Calculated properties

Compound & Symmetry & Case & Method & Result \\
\hline
BeSn2ZnTe4 & C2/m & -2% biaxial strain in the (001) plane & PBEsol & cell volume per atom 24.9 Å^3/atom \\
Ta2Ni2Al & P4/mbm & - & PBEsol & formation energy -0.30 eV atom⁻¹ \\
tetragonal ordered CoNiGe$_{0.5}$Si$_{0.5}$ & P4mm, #99 & - & rev-vdW-DF2+SOC & DOS within ~0.2 eV of E$_{F}$ 1.169 states/eV per atom; largest local magnetic moment (spin contribution) 0.030 Bohr magnetons \\
tetragonal ordered Hg$_{0.6}$Zn$_{0.4}$S & I-4m2, #119 & - & MS-PBEl & effective mass of electrons 0.07 m_0 \\